Simulation summary

| Compound | Space group | System | Functional | Remark | Result |
|---|---|---|---|---|---|
| orthorhombic HfO2 | Pca21, No. 29 | V_O defect, charge +1, spin 1/2, on the O site with 3 Hf at a mean 2.10 Å, about C1 symmetry, nucleus: O with 3 Hf at 2.05 to 2.14 Å, 3.24 Å from the atom with the most spin, mean of 2 alike | DD-PBE0 on HSE06 geometries | the electron may be partly the host's own | ¹⁷O Fermi contact term -12.4 MHz; anisotropic ¹⁷O hyperfine coupling constant b (A∥ = a + 2b) -3.65 MHz; ¹⁷O CQ 1.18 MHz; net unpaired spin inside the atomic Voronoi polyhedron 0.049 electrons |
| gaseous RhOCl | - | name: chlorooxorhodium | B2GP-PLYP-D3(BJ)//ωB97X-D3(BJ) | the singlet is spin-contaminated, so the true gap is probably about twice this | Eel(S = 0) − Eel(S = 1) 0.42 eV |